Compound, Symmetry, Case, Functional, Result, experimental value
orthorhombic CrVO3, Ibca, -, r²SCAN+U, volumetric mass density 4.91 g cm⁻³; signed distance to the hull of all other phases (positive above) 24 meV/atom, -
rhombohedral Sc3HfIrPt3BiSb3, R3m, -, r2SCAN, volumetric mass density 10.67 g cm⁻³; signed distance to the hull of all other phases (positive above) 23 meV/atom; E_coh 5.53 eV atom⁻¹, -
triclinic Au2WSiTe5, P-1, -, r²SCAN+rVV10, volumetric mass density 8.18 g cm⁻³; signed distance to the hull of all other phases (positive above) 138 meV/atom; E_coh 3.69 eV atom⁻¹; density of states at the Fermi level 0.19 per eV per atom, -
triclinic LaNbSe4, P-1, -, r²SCAN+rVV10, volumetric mass density 6.40 g cm⁻³; signed distance to the hull of all other phases (positive above) 71 meV/atom; E_coh 5.09 eV atom⁻¹; density of states at the Fermi level 0.27 per eV per atom, -
orthorhombic potassium ferrite, P2_12_12_1, -, r²SCAN+U, volumetric mass density 3.38 g cm⁻³; signed distance to the hull of all other phases (positive above) -54 meV/atom, -
hexagonal rhenium mononitride, P6_3/mmc, -, r2SCAN, volumetric mass density 15.74 g cm⁻³; signed distance to the hull of all other phases (positive above) 59 meV/atom; E_coh 6.18 eV atom⁻¹; density of states at the Fermi level 0.28 per eV per atom, -
trigonal Zn3CoO4, P3m1, -, r²SCAN+U, volumetric mass density 5.59 g cm⁻³; signed distance to the hull of all other phases (positive above) 1 meV/atom, -
rhombohedral Hf2TaMoMn5, R-3m, -, r2SCAN, volumetric mass density 10.91 g cm⁻³; signed distance to the hull of all other phases (positive above) 71 meV/atom; E_coh 4.82 eV atom⁻¹; density of states at the Fermi level 0.85 per eV per atom, -
cubic HoIr3, Pm-3m, -, PBEsol, volumetric mass density 19.41 g cm⁻³; signed distance to the hull of all other phases (positive above) 176 meV/atom; density of states at the Fermi level 1.09 per eV per atom, -
orthorhombic CrVF7, C222_1, -, r²SCAN+U+rVV10, volumetric mass density 3.81 g cm⁻³; signed distance to the hull of all other phases (positive above) 13 meV/atom, -
tetragonal ScAlP2, P4/nmm, -, r²SCAN+rVV10, volumetric mass density 2.79 g cm⁻³; signed distance to the hull of all other phases (positive above) 311 meV/atom; E_coh 4.67 eV atom⁻¹; density of states at the Fermi level 0.08 per eV per atom, -
Bi2Sb2S3, R-3m, -, r²SCAN+D4, volumetric mass density 6.42 g cm⁻³; signed distance to the hull of all other phases (positive above) 35 meV/atom; density of states at the Fermi level 0.03 per eV per atom, -
Ca3O2, P-3, -, r2SCAN, volumetric mass density 2.61 g cm⁻³; signed distance to the hull of all other phases (positive above) 41 meV/atom; E_coh 4.92 eV atom⁻¹; density of states at the Fermi level 0.20 per eV per atom, -
orthorhombic Zr2AuIn2, Fdd2, -, r2SCAN, volumetric mass density 9.41 g cm⁻³; signed distance to the hull of all other phases (positive above) 114 meV/atom; E_coh 4.35 eV atom⁻¹; density of states at the Fermi level 0.64 per eV per atom, -
orthorhombic BaSc2O4, Pnma, -, r2SCAN, volumetric mass density 5.17 g cm⁻³; signed distance to the hull of all other phases (positive above) 51 meV/atom; E_coh 6.60 eV atom⁻¹, -
monoclinic Al2IrO5, C2/c, -, r2SCAN, volumetric mass density 7.07 g cm⁻³; signed distance to the hull of all other phases (positive above) 92 meV/atom; E_coh 5.90 eV atom⁻¹, -
monoclinic Y2IrSe5, C2/m, -, r²SCAN+rVV10, volumetric mass density 7.24 g cm⁻³; signed distance to the hull of all other phases (positive above) 34 meV/atom; E_coh 5.21 eV atom⁻¹, -
NdCoO3, R-3c, no spin, r²SCAN+U, volumetric mass density 7.79 g cm⁻³, "NdCoO3 (perovskite, Pnma): density 7.738 g/cm³ (from unit-cell volume)"
rhombohedral AlNb3O6, R-3, -, r2SCAN, volumetric mass density 5.31 g cm⁻³; E_coh 6.71 eV atom⁻¹; density of states at the Fermi level 0.088 per eV per atom, -
orthorhombic Sr2TiSiO6, P2_12_12_1, -, r2SCAN, volumetric mass density 4.21 g cm⁻³; signed distance to the hull of all other phases (positive above) 64 meV/atom; E_coh 6.30 eV atom⁻¹, -
orthorhombic SZO, Imma, -, r2SCAN, volumetric mass density 5.41 g cm⁻³; signed distance to the hull of all other phases (positive above) -33 meV/atom; E_coh 6.79 eV atom⁻¹, SrZrO3 (Pnma): density 5.48 g/cm³
tetragonal Ba2Au, P4/mmm, -, r2SCAN, volumetric mass density 5.42 g cm⁻³; E_coh 3.05 eV atom⁻¹; density of states at the Fermi level 0.562 per eV per atom, -
rhombohedral Ga2Ge3Bi5, R-3m, -, r²SCAN+rVV10, volumetric mass density 7.62 g cm⁻³; signed distance to the hull of all other phases (positive above) 93 meV/atom; E_coh 3.00 eV atom⁻¹; density of states at the Fermi level 0.14 per eV per atom, -
orthorhombic LaVP2, Pbcm, -, r²SCAN+rVV10, volumetric mass density 4.99 g cm⁻³; signed distance to the hull of all other phases (positive above) 106 meV/atom; E_coh 5.33 eV atom⁻¹; density of states at the Fermi level 0.31 per eV per atom, -